Calculated properties

| Formula | Space group | System | Functional | Remark | Result |
|---|---|---|---|---|---|
| a free-standing (001) film of 8 cation layers cut from monoclinic (P21/c) HfO2 | - | with 2 H2O taken up on each face per 26 Å² cell | one-shot HSE06 on r2SCAN+rVV10 orbitals and geometries | the same calculation in r2SCAN+rVV10 missed its lab check | surface energy (mean of both faces, relative to the crystal and free H2O at 0 K) 0.03 J/m^2; ΔE<sub>ads</sub> per H<sub>2</sub>O vs. the bare slab (exothermic if negative) -1.305 eV |
| unsupported (210) thin film of brookite-phase TiO<sub>2</sub> with 3 cation layers | - | indexed with a = 9.2 Å, b = 5.4 Å, c = 5.1 Å, no adsorbates | r2SCAN on r2SCAN+rVV10 geometries | not checked against measurements | surface energy (mean of both faces) 0.87 J/m^2; magnitude of the vacuum-level step across the film 0.00 eV |
| free-standing (011) slab of monoclinic (P21/c) ZrO<sub>2</sub> with 8 cation layers | - | with 1 NH in place of 1 O per face in a 38 Å² surface unit cell | PBEsol on r2SCAN+rVV10 geometries | not checked against measurements | surface energy (mean of both faces, relative to the crystal and free NH3 and H2O at 0 K) 1.92 J/m^2; relative energy ΔE with the bulk m-phase (P21/c) and isolated NH<sub>3</sub> and H<sub>2</sub>O at 0 K as reference states 567.1 meV per cation; substitution energy relative to the clean slab, per O replaced by NH, with NH<sub>3</sub> as reactant and H<sub>2</sub>O as by-product (negative if exothermic) 1.009 eV |
| CuAl<sub>2</sub> | I4/mcm, No. 140 | (110)-oriented surface, outer planes as cut: Al/Al2/Al/Cu2 at depths of 0.0/1.4/2.7/3.5 Å, axes: 6.0 × 6.0 × 4.9 Å | rev-vdW-DF2 | not checked against measurements | surface energy (at mid-range chemical potentials) 1.37 J/m^2; surface energy (Al-poor limit) 1.41 J/m^2; surface energy (Al-rich limit) 1.33 J/m^2 |
| free-standing (111) slab of monoclinic (P21/c) Hf<sub>0.5</sub>Zr<sub>0.5</sub>O<sub>2</sub> with 3 cation layers | - | cations ordered in alternating Hf and Zr planes, 4 H<sub>2</sub>O per surface, in-plane cell area 49 Å² | one-shot HSE06 on r2SCAN+rVV10 orbitals and geometries | the same calculation in r2SCAN+rVV10 missed its lab check | surface energy (mean of both faces, relative to the crystal and free H2O at 0 K) -0.07 J/m^2; ΔE<sub>ads</sub> per H<sub>2</sub>O vs. the bare slab (exothermic if negative) -1.034 eV |
| a free-standing (110) film of 3 cation layers cut from rock salt (Fm-3m) MgO | - | bare | PBEsol on r2SCAN+rVV10 geometries | not checked against measurements | surface energy (mean of both faces) 2.48 J/m^2; energy relative to the bulk rock salt (Fm-3m) phase 1279.6 meV per cation; magnitude of the vacuum-level step across the film 0.00 eV |
| NbSi2 | P6422 | (10-11) surface, outer planes as cut: Si/NbSi/Nb/NbSi at depths of 0.0/0.5/1.1/1.7 Å | rev-vdW-DF2 | not checked against measurements | surface energy (at mid-range chemical potentials) 2.31 J/m^2; surface energy (Si-poor limit) 2.23 J/m^2; surface energy (Si-rich limit) 2.39 J/m^2 |
| free-standing rock-salt (Fm-3m) AlN(100) slab with 12 cation layers | - | unpassivated | r2SCAN+rVV10 | not checked against measurements | surface energy (mean of both faces) 1.81 J/m^2; energy referenced to the bulk hexagonal wurtzite (P63mc) crystal 442.2 meV per cation; energy of the crystal that it was cut from relative to the bulk wurtzite (P63mc) phase 289.1 meV per cation; magnitude of the vacuum-level step across the film 0.00 eV |
| Cu | Fm-3m | (3 -1 1) surface, unreconstructed, vicinal to (100) | DFT (PBEsol) | not checked against measurements | surface energy 1.90 J/m^2 |